At the HSE06 level, HfSi$_4$C$_3$Ge$_2$ (Cm, monoclinic) shows a formation energy from the elements of 0.18 eV atom⁻¹.
According to r²SCAN+rVV10, titanium triselenide (P2$_1$/m, monoclinic) (remark: doubtful: it includes the strain energy of another functional's geometry) has a formation energy from the elements of -0.97 eV atom⁻¹.
According to MACE-MPA-0 (machine-learned potential), Cs3RbPd2H8 (P-4) has an atomic volume of 23.9 Å³/atom.
According to GFN1-xTB (tight binding), B$_2$NP (I$\bar{4}$2d, tetragonal) ((001) plane strained biaxially by -3.6%) has an E$_{strained}$ − E$_{unstrained}$ of 38.43 meV atom⁻¹ and a mean in-plane stress (negative in compression) of -20.73 GPa.
At the HSE06 level, RuPt (P4/mmm, tetragonal) shows a wavenumber of the lowest-lying optical phonon at the Brillouin zone centre (negative if imaginary) of 165.1 1/cm.
According to PBEsol+DMFT, Li$_2$SrTiO$_4$ (I$\bar{4}$2m, tetragonal) has a maximum dynamically screened moment of a d shell in the paramagnetic state of 0.000 μ_B and a maximum instantaneous local moment of a d shell of 1.214 μ_B.
According to HSE06, Pb2Zn3S3Se2 (R3m) (on the lattice of Hg2Zn3S3Se2) has a calculated direct band gap of 1.506 eV.
According to PBEsol, Na2Tl2Se5S (Cm) has a ρ of 5.542 g/cm3, a mean nearest-neighbour (NN) spacing of 2.629 Å, an a of 10.13 Å, a unit cell dimension b of 7.439 Å, a lattice parameter c of 8.231 Å and a cell angle beta (conventional cell) of 121.6 deg.
According to MACE-MPA-0 (machine-learned potential), LaPdNiP$_2$ (I$\bar{4}$m2, tetragonal) has a Hill shear modulus of 50.91 GPa, a Hill-averaged Young's modulus of 135.2 GPa, a C11 of 198.8 GPa, a C12 of 79.12 GPa, a C13 of 108.6 GPa and a C33 of 186.8 GPa.
According to HSE06, TiNb$_2$ (I4/mmm, tetragonal) has an atomic volume of 17.6 Å³/atom.
At the SevenNet-0+D3(BJ) (machine-learned potential) level, In2NP (P3m1) (+1.5% biaxial strain in the (0001) plane, other dimensions held) shows an E$_{strained}$ − E$_{unstrained}$ of 4.836 meV atom⁻¹ and a mean in-plane stress (negative in compression) of 2.476 GPa.
At the PET-MAD-S 1.6 (machine-learned potential) level, ordered Mo$_{0.5}$W$_{0.5}$Si$_2$ (Cmmm, orthorhombic) shows a bulk modulus B of 197 GPa.